First-principles data

RPBE//r²SCAN+rVV10 predicts that the reaction WCl4* → WCl3* + Cl* (further dissociation; following WCl5 → WCl4* + Cl*; the grafted W is bonded to four Co of the surface) on Co(0001) surface, no adsorbates or surface termination groups (periodic surface cell, 0.84 nm²) (remark: not checked against measurements) has a reaction energy of -0.14 eV and a reaction energy (to the product, at the best site found) of -0.12 eV.
r²SCAN + T-matrix and Boltzmann transport gives a Zr substitutional on B (ZrB) in BN (space group F-43m, cubic) (uncharged, spin moment 1 μ<sub>B</sub> per defect, 1e20 defects per cm³) (remark: this method missed its lab check; leaves out scattering by the defect's spin or reorientation; the force constants are rough) a lattice thermal conductivity at 300 K (with only the defect's mass change) of 341 W/(m K) and a lattice thermal conductivity at 300 K (with only the defect's force-constant change) of 272 W/(m K).
r²SCAN+rVV10 gives a surface O atom (bonded to 2 Zr, and to S of the adsorbate; 0.2 Å above the adsorbate-free surface's top heavy atom) beside reacted SOCl2 (split into ClOS (on O and Zr) and Cl (on Zr)) on pristine monoclinic ZrO<sub>2</sub>(-111) (surface coverage 0.75 nm⁻²) (remark: other products may be lower) a shortest bond length O-Zr of 2.27 Å, a longest bond length O-Zr of 2.45 Å and a bond length O-S (to the adsorbate) of 1.52 Å.
DFT-HSE06 predicts that H-decorated O vacancy near the interface of amorphous HfO<sub>2</sub> on amorphous Al<sub>2</sub>O<sub>3</sub> (a-HfO<sub>2</sub> side of interface 1, d = 5.5 Å) (remark: one site in one model; the passivant doesn't stay bonded at the defect; its depth differs with its charge; this method missed its lab check) has an isotropic Hf-177 hyperfine coupling of the atom with the most spin (charge state +2) of 103.9 MHz.